Calculated properties

When the gas-phase reaction BiH2(NH2) → BiH2 + NH2 is calculated with PBE0-D3(BJ) (remark: not checked against measurements), the DH_298 (bond dissociation enthalpy) is 210.0 kJ/mol and the ΔS of reaction at T = 298 K and p = 1 bar is 142 J/(mol K). When a freestanding (011)-oriented Hf₀.₅Zr₀.₅O₂ thin film 3 cation layers thick, cut from the ferroelectric orthorhombic Pca2_1 phase (polar axis along c, alternating Hf and Zr planes, clean surfaces labeled by the as-cut polarization) is calculated with r²SCAN+rVV10 (remark: not checked against measurements; the film left that phase as it relaxed, and what it became depends on the search), the avg. bond length (cation layer no. 1 from the +P surface) is 2.051 Å, the avg. bond length (cation layer no. 2 from the +P surface) is 2.094 Å and the avg. bond length (cation layer no. 3 from the +P surface) is 2.057 Å. We ran optB88-vdW//r²SCAN+rVV10 on the reaction O-H* + AlMe2(OiPr) → O-AlMe2* + iPrOH (AlMe2(OiPr) = isopropoxodimethylaluminium) at a full inhibitor layer of bis(dimethylamino)dimethylsilane (bound by SiMe2(NMe2)2 + H* → SiC4H12N* + C2H7N; 2.1 per nm²) on amorphous SiO₂ with 4.1 OH per 100 Å² of surface (supercell area of 1.45 nm²) (remark: not checked against measurements; one patch of a glass that a learned potential made; the slab has a lower form) and found that its reaction energy with the products still adsorbed, referenced to the separated reactants is -1.34 eV and its energy of the separated products relative to the separated reactants is -0.33 eV. When an O atom (bonded to 3 Ga; 3.51 Å from the defect) at an O vacancy holding one H (charge -1; as H on metal; the missing O was bonded to 4 Ga; nearest metals Ga at 1.2 Å, Ga at 1.5 Å, Ga at 3.2 Å, Ga at 3.4 Å and Ga at 3.4 Å) in amorphous Ga2O3 is calculated with DFT-r2SCAN (remark: not checked against measurements; a learned potential made the glass; metals trap two of the electrons, and in HSE06 such forms are almost never as stable as charge +1; without the cell's charged background, about 0.2 eV higher per unit of positive charge; with the core hole its sign may differ), the initial-state contribution to the O 1s binding energy shift from the average over O atoms in the defect-free film is 0.06 eV and the initial-state O 1s core-level binding energy shift relative to the same atom in the defect-free structure is -0.20 eV.